DFT results

| compound | system | functional | remark | Gibbs free energy increase at 25 °C between the two points that define the ωB97M-V barrier [kJ mol⁻¹] |
|---|---|---|---|---|
| the aqueous cleavage of the Si-Si bond of SiF3-SiH(SiH3)2 (a cluster model of silicon) by water | 3 further explicit waters, in pure water, associative path | B3LYP-D4/C-PCM | this method missed its lab check | 98.3 |